Simulation summary

DFT (PBEsol) gives a Sn-for-As substitution in LiAsF₆ (R-3, No. 148) (1 out of 4) a cell spin magnetic moment of 1 Bohr magnetons and a highest spin moment of any atom of 0.112 Bohr magnetons. DFT (PBEsol) gives a Pb-for-Ga substitution (site 2 of 2) in indium gallium aluminum phosphide In₃Ga₂AlP₆ (Cm, No. 8) (1 out of 6) (remark: doubtful) a cell spin magnetic moment of 0.233 Bohr magnetons and a highest spin moment of any atom of 0.021 Bohr magnetons.